Calculated properties

When a sheet of 1T-PtSe$_2$ (No. 164) (4 layers) is calculated with PBE+D3(BJ), the mean distance to the nearest neighbour is 2.522 Å, the height between the outermost atoms is 17.24 Å and the mean spacing of the layers is 4.877 Å. When a sheet of BiSb$_3$Se$_2$Te$_4$ (No. 8) (1 layer) is calculated with PBE+D3(BJ), the mean distance to the nearest neighbour is 2.981 Å, the height between the outermost atoms is 7.152 Å, the lattice constant a is 4.188 Å and the lattice constant b is 7.267 Å.